compound	case	theory	remark	result
a free-standing (11-20) film of 7 cation layers cut from wurtzite (P63mc) GaN	bare	r2SCAN+rVV10	the same calculation in HSE06 missed its lab check; the k-mesh can miss a band edge	depth of the bulk valence band maximum below the average of the two surface vacuum levels 6.12 eV
a free-standing (101) film of 2 cation layers cut from rutile (P42/mnm) TiO2	bare	one-shot HSE06 on r2SCAN+rVV10 orbitals and geometries	not checked against measurements; the k-mesh can miss a band edge	average ionization potential of the two surfaces 7.96 eV
slab model of the tetragonal ZrO$_{2}$ (110) surface (P42/nmc, free-standing, 6 cation layers)	orientation given for a 3.6 × 3.6 × 5.2 Å bulk cell, each surface carrying 2 adsorbed HF per 26 Å²	HSE06 on r2SCAN+rVV10 geometries	this method missed its lab check; sensitive to the arrangement of H; the k-mesh can miss a band edge	depth of the bulk valence band maximum below the average of the two surface vacuum levels 8.34 eV
isolated slab with 6 metal-atom layers built from bulk ferroelectric Pca21 HfO$_{2}$ in the (010) orientation	bulk P along [001], NH$_{3}$ surface density of 1 per 26 Å² on each of the two faces	one-shot HSE06 on r2SCAN+rVV10 orbitals and geometries	not checked against measurements; sensitive to the arrangement of H; the k-mesh can miss a band edge	average ionization potential of the two surfaces 6.05 eV; electron affinity E$_{vac}$ − E$_{C}$ (avg. of both sides) 0.76 eV; computed energy band gap (counting any surface states) 5.3 eV
a free-standing (11-20) film of 10 cation layers cut from α (corundum, R-3c) Al2O3	indexed on a 4.8 × 4.8 × 13.0 Å cell, bare	r2SCAN+rVV10	the same calculation in HSE06 missed its lab check; the k-mesh can miss a band edge	depth of the bulk valence band maximum below the average of the two surface vacuum levels 8.80 eV
a free-standing (-111) film of 6 cation layers cut from monoclinic (P21/c) HfO2	bare, doped with 1 Ba for Hf and 1 O vacancy per 44 Å² cell, dopants in the second cation layer	one-shot HSE06 on r2SCAN+rVV10 orbitals and geometries	not checked against measurements; the k-mesh can miss a band edge	ionisation potential of the dopant-side surface 6.97 eV; ionisation potential of the surface furthest from the dopants 7.59 eV; electron affinity of the surface near the dopants 1.93 eV; electron affinity χ on the far side of the film 2.56 eV; computed energy band gap (counting any surface states) 5.0 eV
a free-standing (101) film of 6 cation layers cut from tetragonal (P42/nmc) Hf0.5Zr0.5O2	indexed on a 3.6 × 3.6 × 5.2 Å cell, Hf and Zr in alternate planes, bare, doped with 2 Y for Hf and 1 O vacancy per 45 Å² cell, dopants in the second cation layer	r2SCAN+rVV10	not checked against measurements; the k-mesh can miss a band edge	ionisation potential of the dopant-side surface 6.02 eV; ionisation potential of the surface furthest from the dopants 7.15 eV; electron affinity of the surface near the dopants 1.99 eV; electron affinity χ on the far side of the film 3.12 eV; computed energy band gap (counting any surface states) 4.0 eV
isolated slab with 5 metal-atom layers built from bulk ferroelectric Pca21 Hf$_{0.5}$Zr$_{0.5}$O$_{2}$ in the (111) orientation	polar axis along c, alternating Hf and Zr planes, 3 NH$_{3}$ adsorbed per 45 Å² surface cell on each side	one-shot HSE06 on r2SCAN+rVV10 orbitals and geometries	not checked against measurements; sensitive to the arrangement of H; the k-mesh can miss a band edge	ionization energy I at the face with positive polarization charge 3.81 eV; IE of the P⁻ face 5.15 eV
a free-standing (-111) film of 6 cation layers cut from monoclinic (P21/c) HfO2	bare, doped with 1 Al for Hf and 1 F for O per 44 Å² cell, dopants in the outermost cation layer	r2SCAN+rVV10	not checked against measurements; the k-mesh can miss a band edge	ionisation potential of the dopant-side surface 6.77 eV; ionisation potential of the surface furthest from the dopants 6.84 eV; electron affinity of the surface near the dopants 2.58 eV; electron affinity χ on the far side of the film 2.65 eV; computed energy band gap (counting any surface states) 4.2 eV
6-cation-layer rutile (P42/mnm) SnO$_{2}$(101) slab in vacuum	1 HF adsorbed on each surface per 27 Å² cell	one-shot HSE06 on r2SCAN+rVV10 orbitals and geometries	this method missed its lab check; sensitive to the arrangement of H; the k-mesh can miss a band edge	depth of the bulk valence band maximum below the average of the two surface vacuum levels 9.28 eV
freestanding Hf$_{0.5}$Zr$_{0.5}$O$_{2}$ membrane with ($\bar{1}$11) faces and 6 cation layers, derived from the monoclinic P21/c polymorph	Hf and Zr in alternate planes, bare, doped with 2 Gd for Hf and 1 O vacancy per 44 Å² cell, dopants in the middle layers	r2SCAN+rVV10	not checked against measurements; the k-mesh can miss a band edge; 4f levels left out	ionization energy of the surface with the higher vacuum level 6.89 eV; E$_{vac}$ − E$_{VBM}$ at the surface with the lower E$_{vac}$ 6.40 eV; E$_{EA}$ on the high-vacuum-level side of the film 3.40 eV; depth of the conduction band minimum below the lower of the two surface vacuum levels 2.92 eV; computed energy band gap (counting any surface states) 3.5 eV
(100)-oriented freestanding β-Ga$_{2}$O$_{3}$ (C2/m) film 4 cation layers thick	clean slab, indexed to a 12.2 × 3.0 × 5.8 Å bulk cell	one-shot HSE06 on r2SCAN+rVV10 orbitals and geometries	not checked against measurements; the k-mesh can miss a band edge	average ionization potential of the two surfaces 8.17 eV; electron affinity E$_{vac}$ − E$_{C}$ (avg. of both sides) 4.16 eV; computed energy band gap (counting any surface states) 4.0 eV
freestanding HfO$_{2}$ membrane with ($\bar{1}$11) faces and 6 cation layers, derived from the monoclinic P21/c polymorph	bare slab, 1 Ca_Hf + 1 V_O per 44 Å² cell, Ca in the topmost cation layer	one-shot HSE06 on r2SCAN+rVV10 orbitals and geometries	not checked against measurements; the k-mesh can miss a band edge	ionisation potential of the dopant-side surface 6.69 eV; ionisation potential of the surface furthest from the dopants 7.59 eV; electron affinity of the surface near the dopants 1.28 eV; electron affinity χ on the far side of the film 2.19 eV; computed energy band gap (counting any surface states) 5.4 eV
a free-standing (100) film of 9 cation layers cut from rock salt (Fm-3m) AlN	bare	one-shot HSE06 on r2SCAN+rVV10 orbitals and geometries	this method missed its lab check; the k-mesh can miss a band edge	depth of the bulk valence band maximum below the average of the two surface vacuum levels 5.41 eV
free-standing (0001) film of 4 cation layers cut from hexagonal (P-3m1) La2O3	clean slab, indexed to a 3.9 × 3.9 × 6.1 Å bulk cell	one-shot HSE06 on r2SCAN+rVV10 orbitals and geometries	not checked against measurements; the k-mesh can miss a band edge	average ionization potential of the two surfaces 6.46 eV; electron affinity E$_{vac}$ − E$_{C}$ (avg. of both sides) 1.03 eV; computed energy band gap (counting any surface states) 5.4 eV
free-standing (110) film of 11 cation layers cut from zinc blende (F-43m) ZnO	clean slab, indexed to a 4.5 × 4.5 × 4.5 Å bulk cell	one-shot HSE06 on r2SCAN+rVV10 orbitals and geometries	not checked against measurements; the k-mesh can miss a band edge	average ionization potential of the two surfaces 7.20 eV; electron affinity E$_{vac}$ − E$_{C}$ (avg. of both sides) 4.60 eV; computed energy band gap (counting any surface states) 2.6 eV